DFT results

| Formula | System | Functional | Remark | C_Q(¹⁷O) [MHz] |
|---|---|---|---|---|
| a-InGaZnO₄ (cooling rate 270 K/ps) | O atom (bonded to 2 In, 1 Ga and 1 Zn at 1.85 to 2.27 Å), pristine, quenched model 3 | r2SCAN with semicore states | such values missed their lab check; a learned potential made the glass | -2.15 |